Crystal; Case; Method; Remark; Ir-O distance in the transition state (breaking bond) [Å]; Magnitude of the transition state's imaginary frequency (rigid slab) [cm-1]; Net Bader charge on the adsorbate in the transition state [e]; Zero-point correction to the forward barrier [eV]
Ir(acac)2(ad) → Ir(acac)(ad) + acac(ad) on the (211) face of iridium; acac: acetylacetonate; rev-vdW-DF2; the saddle is mainly another motion than the bond's breaking; 3.47; 58; -0.77; -0.02
reaction Ir(acac)(CO)2* → Ir(CO)2* + acac* on Si-terminated IrSi(011) (axes b < a < c); acac: acetylacetonate; rev-vdW-DF2; -; 2.60; 61; -1.26; -0.03
reaction Ir(acac)(CO)2* → Ir(CO)2* + acac* on Al/Ir-terminated IrAl(110); acac: acetylacetonate; rev-vdW-DF2; DFT didn't follow the whole path; 2.10; 102; -1.31; -0.03